r2SCAN+rVV10 predicts that the ligand transfer F* + SiF3Cl → Cl* + SiF4, which hands Cl to a top Ga atom (originally bonded to 3 F and 2 O) on fluorinated β-Ga2O3(010), with 11.6 F per nm² (1.37 nm² cell) (remark: the surface is metastable, as it has a lower form) has a chlorine-gallium distance in the transition-state geometry, for the bond that forms of 2.33 angstrom, a silicon-fluorine distance in the transition-state geometry, for the bond that forms of 1.75 angstrom, an interatomic Si-Cl distance in the activated complex (bond cleaved by the reaction) of 2.32 angstrom and a lower bound on the magnitude of the transition-state imaginary frequency of 75 cm^-1.